TASK run on an O vacancy with added 2 H near the interface of amorphous SiO2 on amorphous InGaZnO4 (model 2), 2.3 Å into the amorphous InGaZnO4 from interface 1 (remark: one site in one model; one charge is only metastable; the glass itself may hold the carrier; the same calculation in HSE06 missed its lab check) finished: transition level above valence band of amorphous InGaZnO4 (+2/+1) = 2.59 eV